DFT results

| compound | symmetry | system | functional | result |
|---|---|---|---|---|
| Ba3Au | R-3m, rhombohedral | - | PBEsol | lowest optical phonon at the zone centre (negative if imaginary) 24.47 cm⁻¹ |
| Mo10Si5P | I422, tetragonal | Sb at the Si position (next to 8 Mo and 2 P), 1 in 15 | optPBE-vdW | density of states within about 0.4 eV of the Fermi level 0.731 states/eV per atom |
| Sr2ZnO2I2 | I4/mmm, tetragonal | - | HISS+SOC | computed smallest direct gap 4.260 eV; hole mass (harmonic mean over directions) 0.682 m_e |
| Rb2NaLiCu2As2 | Pm, monoclinic | - | PET-MAD-S 1.6 (machine-learned potential) | elastic Debye temperature 195.4 K |
| BaFeRhP2 | I-4m2, tetragonal | neutral Ba vacancy, 25-atom cell | r2SCAN | density of states within about 0.4 eV of the Fermi level 0.353 states/eV per atom |
| LaVOSe2 | C2/m, monoclinic | - | PBEsol | density of states within about 0.4 eV of the Fermi level 0.589 states/eV per atom; spin polarisation near the Fermi level 92.47 %; largest spin moment on one atom 1.893 μB |
| AgCuO2(001) surface | P21/c, monoclinic | 12.0 Å film | MACE-MPA-0 (machine-learned potential) | surface energy 0.65 J/m² |
| La2RhFeSi4 | Pm | - | r2SCAN | volume 18.5 Å³ per atom |